compound  case  theory  remark  Maxwellian EII rate coefficient at kT_e = 2 eV [m³/s]  Maxwellian EII rate coefficient at kT_e = 3 eV [m³/s]  Maxwellian EII rate coefficient at kT_e = 5 eV [m³/s]  Maxwellian EII rate coefficient at kT_e = 10 eV [m³/s]
gaseous RhH2Cl  name: chlorodihydridorhodium  binary-encounter-Bethe (BEB) theory on Hartree-Fock orbitals with an ωB97M-V threshold  not checked against measurements; Hartree-Fock's electronic state may differ from DFT's; a species has a lower, rearranged form  3.3e-16  2.5e-15  1.5e-14  7.3e-14
gaseous Rh(C2H4)2  name: bis(ethylene)rhodium  binary-encounter-Bethe (BEB) theory on Hartree-Fock orbitals with an ωB97M-V threshold  not checked against measurements; Hartree-Fock's electronic state may differ from DFT's  9e-16  5.5e-15  2.9e-14  1.3e-13
gaseous Sb(CF3)2  name: bis(trifluoromethyl)antimony  binary-encounter-Bethe (BEB) theory on Hartree-Fock orbitals with an ωB97M-V threshold  not checked against measurements  1.8e-16  1.4e-15  9.5e-15  5.7e-14
gaseous OsO  name: osmium monoxide  binary-encounter-Bethe (BEB) theory on Hartree-Fock orbitals with an ωB97M-V threshold  not checked against measurements; its ionization threshold is unsure; Hartree-Fock's electronic state may differ from DFT's; a ground state's spin is unsure; spin-contaminated; lacks the spin-orbit correction  3.1e-16  2.1e-15  1.2e-14  5.3e-14